Simulation summary

[PBE0-D3(BJ)/SMD//B3LYP-D4 with no outer waters] the aqueous conversion of [Mn(C2H4O7P2)(H2O)4]²⁻ (octahedral, sextet, ligand bound by 2 phosphoryl O, protonated at alcohol O) to [Mn(C2H4O7P2)(H2O)3]²⁻ (trigonal bipyramidal, sextet, ligand bound by 2 phosphoryl O, protonated at alcohol O), balanced by liquid water; ligand, in any protonation state: 1-hydroxyethane-1,1-diphosphonate (remark: not checked against measurements): ΔG° at 25 °C = 4.4 kJ mol⁻¹
[LAK on r2SCAN geometries] amorphous In-Ga oxide (In:Ga = 1:2), Ga atom (bonded to 5 O; to 4 O without the defect; 3.83 Å from the defect) at interstitial H (charge -1; as a hydroxyl; nearest metals Ga at 2.5 Å, In at 2.6 Å, Ga at 2.7 Å, In at 2.7 Å and In at 3.5 Å) (remark: such values missed their lab check; a learned potential made the glass; metals trap two of the electrons, and in HSE06 such forms are almost never as stable as charge +1; includes a lasting rearrangement of the glass): ⁷¹Ga C_Q = 11.5 MHz